| crystal | space group | functional | result | measured |
|---|---|---|---|---|
| K3 Na1 O9 Pu2 | P-3m1 | DFT-r2SCAN | CBM effective mass 4.20 m_e | - |
| TiO2 | Pbcn | DFT-r2SCAN | conduction-band density-of-states effective mass 2.4 m_e; N_c at 300 K 9e+19 cm⁻³; energy separation between the two lowest conduction bands 0.00 eV; hole mass 3.5 m_e; m*_DOS,h 3.9 m_e; N_v at 300 K 1.9e+20 cm⁻³ | TiO2 (anatase, I41/amd): hole mass = 0.8 m_e (298 K) |